DFT results

According to GGA-PBEsol, Pa3Sb4 (space group I-43d) has a calculated density of 10.67 g cm⁻³ and a density of states at the Fermi level of 2.08 per eV per atom.
At the r²SCAN level, YCuAs (space group Pnma) shows a calculated density of 6.84 g cm⁻³, an energy above the lowest-energy combination of other phases of 329 meV/atom, a cohesive energy of 4.51 eV atom⁻¹ and a density of states at the Fermi level of 0.47 per eV per atom.
According to r²SCAN, Na₂SnTeO₆ (space group R3) has a calculated density of 4.96 g cm⁻³, an energy above the lowest-energy combination of other phases of -33 meV/atom and a cohesive energy of 4.15 eV atom⁻¹.
At the GGA-PBE level, Sc2ZnSi2 (space group P4/mbm) shows a calculated density of 4.05 g cm⁻³, an energy above the lowest-energy combination of other phases of -4 meV/atom, a cohesive energy of 4.37 eV atom⁻¹ and a density of states at the Fermi level of 0.28 per eV per atom.
At the r²SCAN level, YMnZn (space group P6₃/mmc) shows a calculated density of 5.54 g cm⁻³, a cohesive energy of 3.15 eV atom⁻¹ and a density of states at the Fermi level of 0.536 per eV per atom.
At the GGA-PBE level, CaTiN₂ (space group P2₁/c) shows a calculated density of 3.24 g cm⁻³ and a cohesive energy of 5.74 eV atom⁻¹.
At the r²SCAN level, PtRh₂O₄ (space group C2/m) shows a calculated density of 9.48 g cm⁻³, an energy above the lowest-energy combination of other phases of 111 meV/atom, a cohesive energy of 4.70 eV atom⁻¹ and a density of states at the Fermi level of 0.34 per eV per atom.
According to r2SCAN+U, Pb₃Mn₅V₂O₁₆ (space group P-3m1) has a calculated density of 6.43 g cm⁻³ and an energy above the lowest-energy combination of other phases of -8 meV/atom.
At the r2SCAN+rVV10 level, SnClF (space group Pnma) shows a calculated density of 4.63 g cm⁻³, an energy above the lowest-energy combination of other phases of 18 meV/atom and a cohesive energy of 3.73 eV atom⁻¹.
At the r²SCAN level, ThNi4Si (space group Cmmm) shows a calculated density of 9.84 g cm⁻³, a cohesive energy of 5.47 eV atom⁻¹ and a density of states at the Fermi level of 0.606 per eV per atom.
At the r²SCAN level, elpasolite Cs₂NaBiF₆ shows a calculated density of 5.29 g cm⁻³, an energy above the lowest-energy combination of other phases of -30 meV/atom and a cohesive energy of 3.86 eV atom⁻¹.
At the r²SCAN level, CoNiGa₂Ge (space group P3m1) shows a calculated density of 8.14 g cm⁻³, an energy above the lowest-energy combination of other phases of 21 meV/atom, a cohesive energy of 4.04 eV atom⁻¹ and a density of states at the Fermi level of 0.27 per eV per atom.
At the r²SCAN level, disodium selenate (space group Fddd) shows a calculated density of 3.26 g cm⁻³, an energy above the lowest-energy combination of other phases of -135 meV/atom and a cohesive energy of 3.78 eV atom⁻¹. In the lab, Na2SeO4 (Fddd) shows a density of 3213 kg/m³ (290 K).
According to r²SCAN, Cr4O5 (space group I-4m2) has a calculated density of 5.07 g cm⁻³, an energy above the lowest-energy combination of other phases of 201 meV/atom, a cohesive energy of 5.18 eV atom⁻¹ and a density of states at the Fermi level of 0.43 per eV per atom.
According to GGA-PBE, Ir₃Be₄B (space group Cmmm) has a calculated density of 12.48 g cm⁻³, an energy above the lowest-energy combination of other phases of 112 meV/atom, a cohesive energy of 5.77 eV atom⁻¹ and a density of states at the Fermi level of 0.27 per eV per atom.
At the r²SCAN level, Tl₂ScS₂Cl (space group P2₁/m) shows a calculated density of 5.87 g cm⁻³ and a cohesive energy of 4.00 eV atom⁻¹.
According to r2SCAN+rVV10, Cu₂FeI₄ (space group I-42m) has a calculated density of 5.39 g cm⁻³ and a cohesive energy of 2.94 eV atom⁻¹.
At the r²SCAN level, Nb3Ru5B2 (space group P4/mbm) shows a calculated density of 10.08 g cm⁻³, an energy above the lowest-energy combination of other phases of -57 meV/atom, a cohesive energy of 6.83 eV atom⁻¹ and a density of states at the Fermi level of 0.20 per eV per atom.
According to r²SCAN, Hf₃Ta₂ (space group R-3m) has a calculated density of 14.70 g cm⁻³, a cohesive energy of 6.82 eV atom⁻¹ and a density of states at the Fermi level of 1.63 per eV per atom.
At the r2SCAN+rVV10 level, chalcopyrite LISe (space group I-42d) shows a calculated density of 4.49 g cm⁻³, an energy above the lowest-energy combination of other phases of -73 meV/atom and a cohesive energy of 3.44 eV atom⁻¹. Experimentally, LiInSe2 (orthorhombic, Pna21) has a density of 4.47 g/cm³.
According to r²SCAN, tetragonal tungsten silicide has a calculated density of 9.90 g cm⁻³, a cohesive energy of 6.08 eV atom⁻¹ and a density of states at the Fermi level of 0.06 per eV per atom. In experiments on WSi2 (I4/mmm), the density is 9.88 g/cm³ (tetragonal MoSi2 type).
At the vdW-DF-cx level, bismuth arsenide (space group R3m) shows a calculated density of 8.61 g cm⁻³, an energy above the lowest-energy combination of other phases of 10 meV/atom and a density of states at the Fermi level of 0.03 per eV per atom.
According to GGA-PBE, EuPSe3 (space group P21/c) has a calculated density of 5.21 g cm⁻³, an energy above the lowest-energy combination of other phases of -56 meV/atom and a cohesive energy of 3.60 eV atom⁻¹.
According to r²SCAN, Cr₅Mn₂Fe (space group P4/mmm) has a calculated density of 6.81 g cm⁻³, an energy above the lowest-energy combination of other phases of 23 meV/atom, a cohesive energy of 3.55 eV atom⁻¹ and a density of states at the Fermi level of 0.30 per eV per atom.